DFT results

1. Li2In (Cmcm): r²SCAN mean interband ε2 from 800 to 2500 nm 12
2. hexagonal Zn3Mg3Ca2Ge3 (P-62m, #189): r²SCAN mean interband ε2 from 800 to 2500 nm 15
3. trigonal AlMgYGe2 (P3m1, #156): r²SCAN mean interband ε2 from 800 to 2500 nm 9.6
4. PdZn (C2/m): r²SCAN mean interband ε2 from 800 to 2500 nm 20
5. RuPt (Pmmn): r²SCAN mean interband ε2 from 800 to 2500 nm 108
6. orthorhombic Pd2LuGe (Pnma, #62): r²SCAN mean interband ε2 from 800 to 2500 nm 30
7. tetragonal PtNiBa2N (P4/mmm, #123): r²SCAN mean interband ε2 from 800 to 2500 nm 12
8. TiCrAl6 (P4/mmm): r²SCAN mean interband ε2 from 800 to 2500 nm 38
9. rhombohedral RhLi2Si2 (R-3m, #166): r²SCAN mean interband ε2 from 800 to 2500 nm 6.5
10. HfIn2 (Cmmm): r²SCAN mean interband ε2 from 800 to 2500 nm 35
11. tetragonal CoFeZrSi2 (I-4m2, #119): r²SCAN mean interband ε2 from 800 to 2500 nm 28
12. hexagonal RhTiP (P-62m, #189): r²SCAN mean interband ε2 from 800 to 2500 nm 40